## the reaction Rh(CH2CHCH2)(CO)2* → Rh(CO)2* + CH2CHCH2* on Si-terminated MnP-type RhSi(011) (axes b < a < c) precovered with 3.8 N(CH3)2 per nm², 1.58 nm² cell
rev-vdW-DF2 results
remark: the saddle is mainly another motion than the bond's breaking
Rh-C bond length in the transition state (breaking bond): 3.44 Å
transition-state imaginary-mode wavenumber with immobile slab atoms, sign dropped: 100 1/cm
Q_ads^TS (Bader, net): -1.41 e
ZPE correction to the forward barrier: -0.06 eV

## Al(CH3)Cl* on Al/Ru-terminated RuAl(110)
rev-vdW-DF2 results
remark: this method missed its lab check
formation energy relative to Al(s), CH4(g), HCl(g) and H2(g): -2.27 eV